DFT results

Formula, Space group, System, Method, Remark, Result
ordered Cd₀.₅Zn₀.₅GeAs₂, "I-4, no. 82", electron carriers, r2SCAN + spin-orbit coupling, "The undoped crystal's own electrons and holes change the coefficient by 10 μV/K or more up to 10¹⁸ per cm³ at 600 K and up to 10¹⁸ at 900 K, and the second set's often at heavier doping and lower temperature too. Those values hang on the gap, and on giving electrons and holes the same relaxation time. r2SCAN usually makes a gap too narrow. HSE06 gives these bands a gap of 0.69 eV", maximum power factor per unit relaxation time (PF/τ) for Seebeck magnitudes ≥ 100 μV/K at 300 K 0.58 ×10¹⁰ W/(m K² s); maximum power factor per unit relaxation time (PF/τ) for Seebeck magnitudes ≥ 100 μV/K at 600 K 1.8 ×10¹⁰ W/(m K² s)
Na₃In(PO₄)₂, "C2/m, no. 12", electron carriers, r2SCAN + spin-orbit coupling, -, maximum PF/τ at 300 K 3.0 ×10¹⁰ W/(m K² s); maximum PF/τ at 600 K 8.3 ×10¹⁰ W/(m K² s); maximum PF/τ at 900 K 15 ×10¹⁰ W/(m K² s)
Ba₄O₃F₂, "C2/m, no. 12", electron carriers, HSE06 + spin-orbit coupling, -, maximum power factor per unit relaxation time (PF/τ) for Seebeck magnitudes ≥ 100 μV/K at 300 K 8.5 ×10¹⁰ W/(m K² s)
BiTeI, P3m1, holes, HSE06 + spin-orbit coupling, -, maximum power factor per unit relaxation time (PF/τ) for Seebeck magnitudes ≥ 100 μV/K at 300 K 3.5 ×10¹⁰ W/(m K² s); maximum power factor per unit relaxation time (PF/τ) for Seebeck magnitudes ≥ 100 μV/K at 600 K 20 ×10¹⁰ W/(m K² s)
Cu(NH3)2Br, C2/c, holes, r2SCAN + spin-orbit coupling, -, maximum PF/τ at 300 K 13 ×10¹⁰ W/(m K² s); maximum PF/τ at 600 K 26 ×10¹⁰ W/(m K² s); maximum PF/τ at 900 K 35 ×10¹⁰ W/(m K² s)
M-Nb₂O₅, "I4/mmm, no. 139", electron carriers, r2SCAN + spin-orbit coupling, -, maximum PF/τ at 300 K 3.2 ×10¹⁰ W/(m K² s); maximum PF/τ at 600 K 6.9 ×10¹⁰ W/(m K² s); maximum PF/τ at 900 K 10 ×10¹⁰ W/(m K² s)
TbAgSe₂, "I4₁md, no. 109", electron carriers, r2SCAN + spin-orbit coupling, "The undoped crystal's own electrons and holes change the coefficient by 10 μV/K or more up to 10¹⁸ per cm³ at 900 K, and the second set's often at heavier doping and lower temperature too. Those values hang on the gap, and on giving electrons and holes the same relaxation time. r2SCAN usually makes a gap too narrow. In the DFT code and without spin-orbit coupling, HSE06 gives these bands a gap of 1.43 eV", maximum power factor per unit relaxation time (PF/τ) for Seebeck magnitudes ≥ 100 μV/K at 300 K 2.0 ×10¹⁰ W/(m K² s)
double perovskite Ba2MgWO6, Fm-3m, electrons, r2SCAN + spin-orbit coupling, -, maximum PF/τ at 300 K 18 ×10¹⁰ W/(m K² s); maximum PF/τ at 600 K 40 ×10¹⁰ W/(m K² s); maximum PF/τ at 900 K 49 ×10¹⁰ W/(m K² s)